PBEsol predicts that Zr7Pd16Ga8Sn (Fm-3m, no. 225) has a shear modulus of 11 GPa and a Young's modulus of 32 GPa.
r2SCAN predicts that Cs2LiLuCl6 (Fm-3m, no. 225) has a shear modulus of 13 GPa and a Young's modulus of 32 GPa.
r2SCAN gives Ca2Rh3Ga9 (C2/c) a shear modulus of 57 GPa and a Young's modulus of 145 GPa.
r2SCAN gives LaCu (Pnma, no. 62) a shear modulus of 14 GPa and a Young's modulus of 38 GPa.